Calculated properties

When an O atom (neighbours Ga at 1.87 Å (which has 4 O), Zn at 2.01 Å (4 O), In at 2.14 Å (5 O), In at 2.43 Å (5 O)) in amorphous InGaZnO4 of low density (5.53 g/cm³) (defect-free, quenched sample 4, 1 eV broadening, energy scale calibrated to ZnO's measured peak) is calculated with r²SCAN with half a core hole (remark: such values missed their lab check; a learned potential made the glass), the onset of the O K-edge absorption (where the cross-section reaches 0.25 Mb) is 532.19 eV, the centroid of the O K-edge absorption (over 528 to 548 eV) is 538.59 eV, the peak energy of the O K-edge absorption (1st of 2 peaks) is 535.3 eV and the peak energy of the O K-edge absorption (2nd of 2 peaks) is 537.1 eV.